First-principles data

Compound; Symmetry; Case; Theory; Result
Nb3Cu; P4/nmm; -; r2SCAN; phonon contribution to the resistivity at room temperature along the best-conducting axis 20.84 μΩ·cm
HgZnSeS; R3m; temperature: 300, mass of: Hg, mass: 112.4; Boltzmann equation in r²SCAN, with Hg's mass set to 112.4; "Tr(κ_ph)/3 at room temperature from the phonon Boltzmann equation at the r2SCAN level, with one atomic species assigned a different mass 2.27 W m-1 K-1; phonon thermal conductivity κ_ph in the highest-κ direction at room temperature, from the Boltzmann equation with r2SCAN and a modified mass for one element 2.49 W m-1 K-1; lowest directional κ_L at room temperature (r2SCAN, phonon BTE, mass of one element altered) 1.84 W m-1 K-1; ratio of maximum to minimum directional lattice thermal conductivity at room temperature from the Boltzmann transport equation with r2SCAN and an altered atomic mass for one element 1.36; isotopically pure average lattice thermal conductivity at room temperature (r2SCAN, BTE, one element's mass changed) 2.30 W m-1 K-1; r²SCAN BTE mode-averaged phonon linewidth normalized by frequency at room temperature with mass substitution on one element 4.59 %"
Pd5Si; C2/m; -; r2SCAN; formation enthalpy -0.41 eV atom⁻¹
SbSiTe3; No. 148; temperature: 600, bands: hse06, doping: 19; Boltzmann transport with scattering in proportion to the density of states (r²SCAN's bands fitted to HSE06's, with spin-orbit coupling); "n-type Seebeck coefficient S (10¹⁹ cm⁻³, 600 K, DOS-proportional scattering) -118 μV/K; S (p = 10¹⁹ cm⁻³, T = 600 K, 1/τ ∝ DOS) 295 μV/K"